Computed values

Task: estimate the r²SCAN result for cubic PdPtSi (space group No. 216) ([001] axis strained uniaxially by -3%).
Answer: lowest optical phonon at the zone centre (negative if imaginary) 169.3 cm⁻¹

Task: estimate the PET-MAD-S 1.6 (machine-learned potential) result for monoclinic Mo2NbSc (space group No. 10).
Answer: lowest optical phonon at the zone centre (negative if imaginary) 146.3 cm⁻¹

Task: estimate the PET-OMAD-S (machine-learned potential) result for trigonal Al4As5Ga2N (space group No. 156).
Answer: lowest optical phonon at the zone centre (negative if imaginary) 37.90 cm⁻¹

Task: estimate the GGA-PBEsol result for wurtzite aluminium nitride (space group No. 186) ([0001] axis strained uniaxially by +2.4%).
Answer: lowest optical phonon at the zone centre (negative if imaginary) 229.9 cm⁻¹, mean electronic relative permittivity 4.606 and long-wavelength refractive index (mean over directions) 2.146
Experiment gives unstrained AlN (P63mc) an electronic permittivity of 4.6. Experiment gives unstrained AlN (wurtzite, P63mc) a refractive index of 2.15 (300 K, infrared).

Task: estimate the rigid-ion Morse (force field) result for tetragonal CaO6Sn2Sr (space group No. 123).
Answer: lowest optical phonon at the zone centre (negative if imaginary) -36.42 cm⁻¹

Task: estimate the GGA-PBEsol result for CaCl2-type calcium dibromide ([010] axis strained uniaxially by +1%).
Answer: lowest optical phonon at the zone centre (negative if imaginary) 37.13 cm⁻¹, mean electronic relative permittivity 3.312 and long-wavelength refractive index (mean over directions) 1.820

Q: What does MACE-MPA-0 (machine-learned potential) give for SrCaSb4O12 (space group P-31m)?
A: The lowest optical phonon at the zone centre (negative if imaginary) is 60.84 cm⁻¹.

Q: What does SevenNet-l3i5 (machine-learned potential) give for L12 Pt3Zn (space group Pm-3m)?
A: The lowest optical phonon at the zone centre (negative if imaginary) is 93.83 cm⁻¹.